First-principles data

- Zr3N2 in R-3c, (0001) surface, 7.8 Å film: PBE (remark: doubtful) N(E) within ~0.2 eV of E_F 0.588 states/eV per atom
- HfSiC2 in #160, (11-20) slab, 9.9 Å thick film: PBEsol mean nearest-neighbor separation 1.930 Å, film thickness t from the outermost nuclear positions 8.587 Å, min. internuclear distance 1.815 Å
- potassium hexafluorotitanate(IV) in #164: PBE calculated energy gap 4.85 eV
- Li2SbNbO6 in R-3, neutral Li vacancy, 40-atom cell: PBEsol average nearest-neighbor outward relaxation at the defect site 0.102 Å, maximum displacement of a host atom from its unrelaxed position 0.103 Å